Computed values

| Crystal | Space group | Method | Volume [Å³/atom] |
|---|---|---|---|
| TcN2 | P21/c | r2SCAN meta-GGA | 9 |